Formula; Space group; Theory; Result
Au2CaP4; Fddd; r²SCAN; calculated energy band gap 0.00 eV
α-PbO2-type CaCl2; -; r2SCAN+rVV10; "dE_g/dP -10.8 meV/GPa; calculated volumetric deformation potential of the energy gap 0.36 eV; calculated aV (lowest direct gap) 0.16 eV; bulk modulus 33.7 GPa"
BiAl2Sb; I-42d; r2SCAN+rVV10; "EFG Vzz (Al) 0.32 ×10²¹ V/m²; EFG asymmetry (Al) 1; modulus of the aluminum nuclear quadrupole coupling e²Qq/h 1.13 MHz; highest pure quadrupole resonance frequency of aluminum 0.299 MHz; EFG Vzz (Bi) -0.42 ×10²¹ V/m²; EFG asymmetry (Bi) 0.00"
C7H6ClNO4S; P-1; r2SCAN+rVV10; bulk modulus 17 GPa
Pt2RuLa3; P4/mmm; r²SCAN; "number of 5d electrons per lanthanum atom in filled states 2.1; EF-referenced center of mass of the occupied La 5d partial DOS -2.75 eV; number of 4f electrons per lanthanum atom in filled states 0.2; EF-referenced center of mass of the occupied La 4f partial DOS -2.18 eV; number of 4d electrons per ruthenium atom in filled states 7.4; EF-referenced center of mass of the occupied Ru 4d partial DOS -1.66 eV"
InAuAgHf; F-43m; r²SCAN; "number of 5s electrons per indium atom in filled states 1.2; EF-referenced center of mass of the occupied In 5s partial DOS -7.10 eV; number of 5p electrons per indium atom in filled states 2.7; EF-referenced center of mass of the occupied In 5p partial DOS -3.88 eV"
PaCoI6; P-31m; r2SCAN+U+rVV10 shifted to the HSE06 gap; "no(589 nm) 2.73; RI at 589 nm (along c) 4.11"
Sn2La5Ge2; Cmce; r²SCAN; N(EF) with SOC 0.35 per eV per atom
ordered Cd0.5Zn0.5Te0.5Se0.5; I212121; r2SCAN+rVV10; energy separation ΔE to the next valence band 0.00 eV
AuRhSr6; C2/m; r2SCAN+rVV10; bulk modulus 17 GPa
NiFrO2; C2/m; r2SCAN+U; "calculated minimum direct band gap 1.96 eV; calculated Eg^SOC 1.94 eV"
Os2ZnSr6O12; C2/m; r²SCAN; V/N 14.0 Å³/atom